Simulation summary

Crystal & Symmetry & Case & Functional & Result \\
\hline
cubic SrIrP & P2$_1$3 & neutral Va$_{Ir}$, simulation box of 24 atoms & vdW-DF & average DOS within approximately ±0.4 eV of the Fermi level 0.308 states/eV per atom \\
tetragonal Hf$_4$CN$_2$ & I4/mmm & - & DFT-r2SCAN & lattice parameter a 4.531 Å; lattice parameter c 9.244 Å \\
orthorhombic Pd$_6$Au$_3$In$_2$Bi & Fmmm & Mg$_{Au}$ (next to 4 Bi and 8 Pd), 1/6 substitution & DFT-PBE & average DOS within approximately ±0.4 eV of the Fermi level 0.393 states/eV per atom \\
cubic ordered Rb$_{0.75}$Na$_{0.25}$H & Pm$\bar{3}$m & - & PET-MAD-S 1.6+D3(BJ) (machine-learned potential) & mean atomic volume 23.4 Å^3/atom \\
monoclinic magnesium metasilicate & C2/m & (100) surface, d$_{slab}$ = 18.8 Å & DFT-PBE & CBM depth below vacuum 3.26 eV \\
hexagonal germanium dioxide & - & (0001) surface, d$_{slab}$ = 11.3 Å & DFT-PBEsol & IP 8.10 eV \\
orthorhombic Pb$_3$CGe$_2$ & F222 & - & DFT-PBEsol & lattice parameter a 5.935 Å; unit-cell parameter b 5.932 Å; lattice parameter c 18.30 Å; calculated density 8.031 g/cc; mean distance to the closest neighbouring atom 2.548 Å; mean separation ⟨d⟩ between lead and its 4 closest neighbors 2.601 Å \\
trigonal Ga$_2$NP & P3m1 & (11$\bar{2}$0) surface, d$_{slab}$ = 5.3 Å & DFT-r2SCAN & surface energy σ 0.68 J m-2 \\